Computed values

Within r2SCAN meta-GGA, CsCdSb in P63/mmc (remark: without LO-TO splitting) is found to have a maximum zone-center phonon frequency (no LO-TO splitting) of 159 cm^-1.
Within BLYP, HfTaIn4 in P4/mmm (remark: without LO-TO splitting) is found to have a maximum zone-center phonon frequency (no LO-TO splitting) of 153 cm^-1.
Rb2CsRhF6 in Fm-3m was studied in DFT (PBEsol) (remark: without LO-TO splitting), where its maximum zone-center phonon frequency (no LO-TO splitting) equals 544 cm^-1.
FrNiH in Cmcm was studied in PET-MAD-S 1.6 (machine-learned potential) (remark: without LO-TO splitting), where its maximum zone-center phonon frequency (no LO-TO splitting) equals 1453 cm^-1.
TaNbWCu in P4mm was studied in DFT (PBEsol) (remark: without LO-TO splitting), where its maximum zone-center phonon frequency (no LO-TO splitting) equals 234 cm^-1.
Within HSE06 hybrid DFT, Ti2TaAl3 in Cmmm (remark: without LO-TO splitting) is found to have a maximum zone-center phonon frequency (no LO-TO splitting) of 326 cm^-1.
Mn3Co in Pm-3m was studied in PET-OMat-S (machine-learned potential) (remark: without LO-TO splitting), where its maximum zone-center phonon frequency (no LO-TO splitting) equals 258 cm^-1.
Within HSE06 hybrid DFT, KAgZn3O4 in Cm (+1.6% biaxial strain in the (010) plane) (remark: without LO-TO splitting) is found to have a maximum zone-center phonon frequency (no LO-TO splitting) of 585 cm^-1.